When H–O bond cleavage in adsorbed OH on Mo(110), leaving H* and O* is calculated with harmonic transition-state theory on r²SCAN+rVV10//rev-vdW-DF2 (remark: the same calculation in rev-vdW-DF2 missed its lab check on barriers), the log10 of the forward rate constant in s⁻¹ (200 °C) is 7.6, the log10 of the forward rate constant in s⁻¹ (300 °C) is 8.6, the log10 of the forward rate constant in s⁻¹ (400 °C) is 9.3 and the log10 of the backward rate constant in s⁻¹ (300 °C, per site at unit coverages) is -2.4.

We ran harmonic transition-state theory on RPBE//rev-vdW-DF2 on the reaction Ru(cyclo[C(C(CH3)2)CHCHC(CH3)CHCH])(chd)* → Ru(chd)* + cyclo[C(C(CH3)2)CHCHC(CH3)CHCH]* on Ru(10-11) (chd: 1,3-cyclohexadiene) (remark: close to its periodic image, so may depend on the cell's size) and found that its log10 of the forward rate constant in s⁻¹ (200 °C) is 12.7, its log10 of the forward rate constant in s⁻¹ (300 °C) is 12.9, its log10 of the forward rate constant in s⁻¹ (400 °C) is 13.0 and its log10 of the backward rate constant in s⁻¹ (300 °C, per site at unit coverages) is 1.0.

We ran harmonic transition-state theory on RPBE//rev-vdW-DF2 on the reaction RhO* → Rh* + O* on Rh(211) and found that its log10 of the forward rate constant in s⁻¹ (200 °C) is 6.3, its log10 of the forward rate constant in s⁻¹ (300 °C) is 7.5, its log10 of the forward rate constant in s⁻¹ (400 °C) is 8.3 and its log10 of the backward rate constant in s⁻¹ (300 °C, per site at unit coverages) is 7.9.

When the CCH2CH2C + O → CCH2CHC + OH reaction with all species adsorbed on Ir(211) is calculated with harmonic transition-state theory on rev-vdW-DF2 (remark: this method missed its lab check on barriers), the log10 of the forward rate constant in s⁻¹ (200 °C, per site at unit coverages) is 0.5, the log10 of the forward rate constant in s⁻¹ (300 °C, per site at unit coverages) is 2.7, the log10 of the forward rate constant in s⁻¹ (400 °C, per site at unit coverages) is 4.3 and the log10 of the backward rate constant in s⁻¹ (300 °C, per site at unit coverages) is 4.2.